Simulation summary

Task: estimate the vdW-DF-cx result for Y2VAsO8 (I-4m2) (remark: doubtful: it includes the strain energy of another functional's geometry).
Answer: formation energy -2.84 eV per atom

Task: estimate the HSE06 result for V₅Mo₄ (I4/mmm) (remark: doubtful: it includes the strain energy of another functional's geometry).
Answer: formation energy -0.11 eV per atom

Task: estimate the r²SCAN+SOC result for ordered Ta₀.₅Nb₀.₅Mo (P4/mmm).
Answer: formation energy -0.17 eV per atom

Task: estimate the RPA@r²SCAN result for Ge2TiSiO8 (Pmmm).
Answer: formation energy -2.43 eV per atom